Computed values

At the r²SCAN0 level, tetrapotassium hexaniobate (space group Pna2₁) shows a calculated VBM–CBM gap of 5.52 eV. As measured, it has a band gap of 3.4 eV (layered structure).
According to r²SCANh, perovskite potassium magnesium fluoride has a calculated VBM–CBM gap of 9.42 eV.